Formula  Symmetry  System  Functional  Result
ordered Mg0.75Cd0.25S  P-43m, no. 215  gold substituting for magnesium  the study of a defect (r2SCAN, along one configuration coordinate)  width of the defect's emission band at half its height, at 300 K 0.34 eV; defect's Huang-Rhys factor 9.8
manganese antimonate (MnSb2O6)  P321, no. 150  -  r2SCAN+U  energy of formation -1.79 eV per atom